Computed values

r²SCAN run on Tb3ONSe2 [C2/m, No. 12] finished: electrons per atom (filled shells, Tb 5d) = 1.6, band centre from the valence band top (filled shells, Tb 5d) = -2.43 eV, electrons per atom (filled shells, O 2p) = 4.9, band centre from the valence band top (filled shells, O 2p) = -3.05 eV, electrons per atom (filled shells, N 2p) = 4.1, band centre from the valence band top (filled shells, N 2p) = -1.13 eV
r²SCAN run on Y2In3Al3 [Pmmm, No. 47] finished: mean Bader basin volume (Y) = 16.4 Å³, mean Bader basin volume (In) = 26.0 Å³, mean Bader basin volume (Al) = 21.2 Å³
r2SCAN+rVV10 run on (C6H6O2)(C10H2N4) [P-1, No. 2] finished: nearest neighbours (H–O) = 0.98 Å, nearest neighbours (C–H) = 1.08 Å, nearest neighbours (C–N) = 1.15 Å, nearest neighbours (C–O) = 1.36 Å, nearest neighbours (C–C) = 1.39 Å
r2SCAN shifted to the HSE06 gap run on HfTeO5 [C2/c, No. 15] finished: refractive index at long wavelengths = 1.95, electronic permittivity = 3.80, refractive index at 589 nm = 1.98, birefringence at long wavelengths = 0.121, birefringence at 589 nm = 0.132, Abbe number = 42